Computed values

formula & case & theory & remark & result \\
\hline
a-In-Ga-O (cation ratio In:Ga = 1:1) & hydroxyl's H at interstitial H (charge -1; with two electrons trapped on metals) & DFT-r2SCAN & such values missed their lab check, which had only other elements; a learned potential made the glass; some sites may ionize in a larger cell; some sites aren't minima in HSE06; most sites include a lasting rearrangement of the glass; most sites are probably less stable than at charge +1 & size of the quadrupole coupling C_Q of ²H (mean over 16 sites) 0.227 MHz; size of the quadrupole coupling C_Q of ²H (lowest of 16 sites) 0.159 MHz; size of the quadrupole coupling C_Q of ²H (highest of 16 sites) 0.285 MHz; scatter (1σ) of the size of the quadrupole coupling C_Q of ²H (over 16 sites) 0.038 MHz; size of the quadrupole coupling C_Q of ²H (mean over the 3 sites where its O is bonded to 2 In and 1 Ga) 0.217 MHz; size of the quadrupole coupling C_Q of ²H (mean over the 4 sites where its O is bonded to 3 In) 0.258 MHz \\
amorphous Ga-Zn oxide (Ga:Zn = 5:1) & H on metal at an O vacancy holding two H (charge 0) & HSE06 on r2SCAN geometries & such values missed their lab check, which had only other elements; a learned potential made the glass & size of the quadrupole coupling C_Q of ²H (mean over 4 sites) 0.082 MHz; size of the quadrupole coupling C_Q of ²H (lowest of 4 sites) 0.071 MHz; size of the quadrupole coupling C_Q of ²H (highest of 4 sites) 0.093 MHz; scatter (1σ) of the size of the quadrupole coupling C_Q of ²H (over 4 sites) 0.011 MHz \\
glassy InGaZnO4 & H on metal at interstitial H (charge -1) & DFT-r2SCAN & such values missed their lab check, which had only other elements; a learned potential made the glass; some sites aren't minima in HSE06; some sites include a lasting rearrangement of the glass; most sites probably have a lower form & size of the quadrupole coupling C_Q of ²H (mean over the 9 sites where it's bonded to 2 In) 0.058 MHz; size of the quadrupole coupling C_Q of ²H (mean over the 7 sites where it's bonded to 1 In and 1 Ga) 0.060 MHz; size of the quadrupole coupling C_Q of ²H (mean over the 12 sites where it's bonded to 1 In and 1 Zn) 0.063 MHz; size of the quadrupole coupling C_Q of ²H (mean over the 10 sites where it's bonded to 2 Zn) 0.063 MHz \\
amorphous In-Ga-Zn oxide (In:Ga:Zn = 3:1:2) & H on metal at an O vacancy holding two H (charge +2) & DFT-r2SCAN & such values missed their lab check, which had only other elements; a learned potential made the glass; some sites include a lasting rearrangement of the glass & size of the quadrupole coupling C_Q of ²H (mean over 5 sites) 0.054 MHz; size of the quadrupole coupling C_Q of ²H (lowest of 5 sites) 0.043 MHz; size of the quadrupole coupling C_Q of ²H (highest of 5 sites) 0.069 MHz; scatter (1σ) of the size of the quadrupole coupling C_Q of ²H (over 5 sites) 0.011 MHz \\
a-In-Ga-O (cation ratio In:Ga = 1:2) & hydroxyl's H at interstitial H (charge -1; with two electrons trapped on metals) & HSE06 on r2SCAN geometries & such values missed their lab check, which had only other elements; a learned potential made the glass; some sites may ionize in a larger cell; most sites include a lasting rearrangement of the glass; most sites are probably less stable than at charge +1 & size of the quadrupole coupling C_Q of ²H (mean over 8 sites) 0.260 MHz; size of the quadrupole coupling C_Q of ²H (lowest of 8 sites) 0.220 MHz; size of the quadrupole coupling C_Q of ²H (highest of 8 sites) 0.295 MHz; scatter (1σ) of the size of the quadrupole coupling C_Q of ²H (over 8 sites) 0.024 MHz \\
amorphous In-Ga-Zn oxide (In:Ga:Zn = 5:1:6) & H on metal at an O vacancy holding two H (charge 0) & LAK on r2SCAN geometries & such values missed their lab check, which had only other elements; a learned potential made the glass; some sites include a lasting rearrangement of the glass & size of the quadrupole coupling C_Q of ²H (mean over 8 sites) 0.058 MHz; size of the quadrupole coupling C_Q of ²H (lowest of 8 sites) 0.038 MHz; size of the quadrupole coupling C_Q of ²H (highest of 8 sites) 0.087 MHz; scatter (1σ) of the size of the quadrupole coupling C_Q of ²H (over 8 sites) 0.018 MHz \\
In-Ga-Zn oxide (amorphous, 10:1:1 metal atomic ratio) & H on metal at an O vacancy holding two H (charge 0) & DFT-r2SCAN & such values missed their lab check, which had only other elements; a learned potential made the glass & size of the quadrupole coupling C_Q of ²H (mean over 8 sites) 0.051 MHz; size of the quadrupole coupling C_Q of ²H (lowest of 8 sites) 0.027 MHz; size of the quadrupole coupling C_Q of ²H (highest of 8 sites) 0.074 MHz; scatter (1σ) of the size of the quadrupole coupling C_Q of ²H (over 8 sites) 0.016 MHz \\
In-Ga-Zn oxide (amorphous, 2:3:1 metal atomic ratio) & H on metal at an O vacancy holding one H (charge +1) & HSE06 on r2SCAN geometries & such values missed their lab check, which had only other elements; a learned potential made the glass; some sites include a lasting rearrangement of the glass & size of the quadrupole coupling C_Q of ²H (mean over 6 sites) 0.080 MHz; size of the quadrupole coupling C_Q of ²H (lowest of 6 sites) 0.063 MHz; size of the quadrupole coupling C_Q of ²H (highest of 6 sites) 0.102 MHz; scatter (1σ) of the size of the quadrupole coupling C_Q of ²H (over 6 sites) 0.016 MHz \\
a-In-Ga-O (cation ratio In:Ga = 3:1) & H on metal at an O vacancy holding one H (charge -1; with two electrons trapped on metals) & HSE06 on r2SCAN geometries & such values missed their lab check, which had only other elements; a learned potential made the glass; most sites may ionize in a larger cell; some sites include a lasting rearrangement of the glass; most sites are probably less stable than at charge +1 & size of the quadrupole coupling C_Q of ²H (mean over 9 sites) 0.073 MHz; size of the quadrupole coupling C_Q of ²H (lowest of 9 sites) 0.055 MHz; size of the quadrupole coupling C_Q of ²H (highest of 9 sites) 0.096 MHz; scatter (1σ) of the size of the quadrupole coupling C_Q of ²H (over 9 sites) 0.014 MHz \\
In-Ga-Zn oxide (amorphous, 1:3:6 metal atomic ratio) & hydroxyl's H at interstitial H (charge -1; with two electrons trapped on metals) & HSE06 on r2SCAN geometries & such values missed their lab check, which had only other elements; a learned potential made the glass; some sites may ionize in a larger cell; some sites include a lasting rearrangement of the glass; most sites are probably less stable than at charge +1 & size of the quadrupole coupling C_Q of ²H (mean over 16 sites) 0.248 MHz; size of the quadrupole coupling C_Q of ²H (lowest of 16 sites) 0.185 MHz; size of the quadrupole coupling C_Q of ²H (highest of 16 sites) 0.304 MHz; scatter (1σ) of the size of the quadrupole coupling C_Q of ²H (over 16 sites) 0.037 MHz; size of the quadrupole coupling C_Q of ²H (mean over the 6 sites where its O is bonded to 1 Ga and 2 Zn) 0.240 MHz; size of the quadrupole coupling C_Q of ²H (mean over the 3 sites where its O is bonded to 2 Zn) 0.248 MHz \\
In-Ga-Zn oxide (amorphous, 1:2:1 metal atomic ratio) & H on metal at an O vacancy holding one H (charge -1; with two electrons trapped on metals) & DFT-r2SCAN & such values missed their lab check, which had only other elements; a learned potential made the glass; some sites may ionize in a larger cell; some sites aren't minima in HSE06; some sites include a lasting rearrangement of the glass; most sites are probably less stable than at charge +1 & size of the quadrupole coupling C_Q of ²H (mean over 12 sites) 0.070 MHz; size of the quadrupole coupling C_Q of ²H (lowest of 12 sites) 0.029 MHz; size of the quadrupole coupling C_Q of ²H (highest of 12 sites) 0.089 MHz; scatter (1σ) of the size of the quadrupole coupling C_Q of ²H (over 12 sites) 0.018 MHz \\
amorphous Ga-Zn oxide (Ga:Zn = 2:1) & hydroxyl's H at interstitial H (charge -1; with two electrons trapped on metals) & LAK on r2SCAN geometries & such values missed their lab check, which had only other elements; a learned potential made the glass; most sites include a lasting rearrangement of the glass; most sites are probably less stable than at charge +1 & size of the quadrupole coupling C_Q of ²H (mean over 6 sites) 0.219 MHz; size of the quadrupole coupling C_Q of ²H (lowest of 6 sites) 0.164 MHz; size of the quadrupole coupling C_Q of ²H (highest of 6 sites) 0.296 MHz; scatter (1σ) of the size of the quadrupole coupling C_Q of ²H (over 6 sites) 0.048 MHz \\
a-In-Zn-O (cation ratio In:Zn = 2:1) & hydroxyl's H at interstitial H (charge -1; with two electrons trapped on metals) & LAK on r2SCAN geometries & such values missed their lab check, which had only other elements; a learned potential made the glass; most sites may ionize in a larger cell; some sites aren't minima in HSE06; most sites include a lasting rearrangement of the glass; most sites are probably less stable than at charge +1 & size of the quadrupole coupling C_Q of ²H (mean over 8 sites) 0.243 MHz; size of the quadrupole coupling C_Q of ²H (lowest of 8 sites) 0.194 MHz; size of the quadrupole coupling C_Q of ²H (highest of 8 sites) 0.293 MHz; scatter (1σ) of the size of the quadrupole coupling C_Q of ²H (over 8 sites) 0.032 MHz \\
amorphous In-Ga-Zn oxide (In:Ga:Zn = 1:1:4) & hydroxyl's H at an O vacancy holding two H (charge +2) & LAK on r2SCAN geometries & such values missed their lab check, which had only other elements; a learned potential made the glass & size of the quadrupole coupling C_Q of ²H (mean over 4 sites) 0.261 MHz; size of the quadrupole coupling C_Q of ²H (lowest of 4 sites) 0.245 MHz; size of the quadrupole coupling C_Q of ²H (highest of 4 sites) 0.273 MHz; scatter (1σ) of the size of the quadrupole coupling C_Q of ²H (over 4 sites) 0.012 MHz \\
glassy Ga2O3 & H on metal at an O vacancy holding two H (charge +2) & HSE06 on r2SCAN geometries & such values missed their lab check, which had only other elements; a learned potential made the glass & size of the quadrupole coupling C_Q of ²H (mean over 4 sites) 0.074 MHz; size of the quadrupole coupling C_Q of ²H (lowest of 4 sites) 0.059 MHz; size of the quadrupole coupling C_Q of ²H (highest of 4 sites) 0.089 MHz; scatter (1σ) of the size of the quadrupole coupling C_Q of ²H (over 4 sites) 0.015 MHz \\
In-Ga-Zn oxide (amorphous, 4:1:1 metal atomic ratio) & hydroxyl's H at interstitial H (charge +1) & DFT-r2SCAN & such values missed their lab check, which had only other elements; a learned potential made the glass; some sites aren't minima in HSE06; some sites include a lasting rearrangement of the glass & size of the quadrupole coupling C_Q of ²H (mean over 16 sites) 0.221 MHz; size of the quadrupole coupling C_Q of ²H (lowest of 16 sites) 0.138 MHz; size of the quadrupole coupling C_Q of ²H (highest of 16 sites) 0.283 MHz; scatter (1σ) of the size of the quadrupole coupling C_Q of ²H (over 16 sites) 0.043 MHz; size of the quadrupole coupling C_Q of ²H (mean over the 3 sites where its O is bonded to 2 In) 0.218 MHz; size of the quadrupole coupling C_Q of ²H (mean over the 5 sites where its O is bonded to 2 In and 1 Zn) 0.213 MHz \\
In-Ga-Zn oxide (amorphous, 3:2:1 metal atomic ratio) & H on metal at an O vacancy holding one H (charge +1) & HSE06 on r2SCAN geometries & such values missed their lab check, which had only other elements; a learned potential made the glass; some sites include a lasting rearrangement of the glass & size of the quadrupole coupling C_Q of ²H (mean over 6 sites) 0.049 MHz; size of the quadrupole coupling C_Q of ²H (lowest of 6 sites) 0.032 MHz; size of the quadrupole coupling C_Q of ²H (highest of 6 sites) 0.071 MHz; scatter (1σ) of the size of the quadrupole coupling C_Q of ²H (over 6 sites) 0.017 MHz \\
In-Ga-Zn oxide (amorphous, 1:4:1 metal atomic ratio) & H on metal at interstitial H (charge -1) & DFT-r2SCAN & such values missed their lab check, which had only other elements; a learned potential made the glass; some sites include a lasting rearrangement of the glass; most sites probably have a lower form & size of the quadrupole coupling C_Q of ²H (mean over 8 sites) 0.077 MHz; size of the quadrupole coupling C_Q of ²H (lowest of 8 sites) 0.048 MHz; size of the quadrupole coupling C_Q of ²H (highest of 8 sites) 0.103 MHz; scatter (1σ) of the size of the quadrupole coupling C_Q of ²H (over 8 sites) 0.017 MHz \\
amorphous Ga-Zn oxide (Ga:Zn = 1:2) & H on metal at interstitial H (charge -1) & DFT-r2SCAN & such values missed their lab check, which had only other elements; a learned potential made the glass; some sites include a lasting rearrangement of the glass; most sites probably have a lower form & size of the quadrupole coupling C_Q of ²H (mean over 8 sites) 0.059 MHz; size of the quadrupole coupling C_Q of ²H (lowest of 8 sites) 0.040 MHz; size of the quadrupole coupling C_Q of ²H (highest of 8 sites) 0.079 MHz; scatter (1σ) of the size of the quadrupole coupling C_Q of ²H (over 8 sites) 0.011 MHz \\
amorphous In-Zn oxide (In:Zn = 1:2) & H on metal at an O vacancy holding one H (charge +1) & HSE06 on r2SCAN geometries & such values missed their lab check, which had only other elements; a learned potential made the glass; some sites include a lasting rearrangement of the glass & size of the quadrupole coupling C_Q of ²H (mean over 6 sites) 0.044 MHz; size of the quadrupole coupling C_Q of ²H (lowest of 6 sites) 0.030 MHz; size of the quadrupole coupling C_Q of ²H (highest of 6 sites) 0.056 MHz; scatter (1σ) of the size of the quadrupole coupling C_Q of ²H (over 6 sites) 0.010 MHz \\
amorphous In-Ga-Zn oxide (In:Ga:Zn = 1:3:2) & hydroxyl's H at an O vacancy holding two H (charge +2) & LAK on r2SCAN geometries & such values missed their lab check, which had only other elements; a learned potential made the glass; some sites include a lasting rearrangement of the glass & size of the quadrupole coupling C_Q of ²H (mean over 6 sites) 0.249 MHz; size of the quadrupole coupling C_Q of ²H (lowest of 6 sites) 0.200 MHz; size of the quadrupole coupling C_Q of ²H (highest of 6 sites) 0.285 MHz; scatter (1σ) of the size of the quadrupole coupling C_Q of ²H (over 6 sites) 0.036 MHz \\
In-Ga-Zn oxide (amorphous, 4:2:3 metal atomic ratio) & hydroxyl's H at interstitial H (charge -1; with two electrons trapped on metals) & HSE06 on r2SCAN geometries & such values missed their lab check, which had only other elements; a learned potential made the glass; most sites may ionize in a larger cell; some sites include a lasting rearrangement of the glass; most sites are probably less stable than at charge +1 & size of the quadrupole coupling C_Q of ²H (mean over 23 sites) 0.230 MHz; size of the quadrupole coupling C_Q of ²H (lowest of 23 sites) 0.117 MHz; size of the quadrupole coupling C_Q of ²H (highest of 23 sites) 0.292 MHz; scatter (1σ) of the size of the quadrupole coupling C_Q of ²H (over 23 sites) 0.050 MHz; size of the quadrupole coupling C_Q of ²H (mean over the 3 sites where its O is bonded to 1 Ga and 1 Zn) 0.187 MHz; size of the quadrupole coupling C_Q of ²H (mean over the 4 sites where its O is bonded to 2 In) 0.229 MHz \\
glassy In2O3 & hydroxyl's H at an O vacancy holding two H (charge +2) & DFT-r2SCAN & such values missed their lab check, which had only other elements; a learned potential made the glass & size of the quadrupole coupling C_Q of ²H (mean over 4 sites) 0.273 MHz; size of the quadrupole coupling C_Q of ²H (lowest of 4 sites) 0.257 MHz; size of the quadrupole coupling C_Q of ²H (highest of 4 sites) 0.288 MHz; scatter (1σ) of the size of the quadrupole coupling C_Q of ²H (over 4 sites) 0.015 MHz \\
In-Ga-Zn oxide (amorphous, 5:1:3 metal atomic ratio) & H on metal at an O vacancy holding two H (charge +2) & LAK on r2SCAN geometries & such values missed their lab check, which had only other elements; a learned potential made the glass; some sites include a lasting rearrangement of the glass & size of the quadrupole coupling C_Q of ²H (mean over 4 sites) 0.052 MHz; size of the quadrupole coupling C_Q of ²H (lowest of 4 sites) 0.046 MHz; size of the quadrupole coupling C_Q of ²H (highest of 4 sites) 0.066 MHz; scatter (1σ) of the size of the quadrupole coupling C_Q of ²H (over 4 sites) 0.010 MHz \\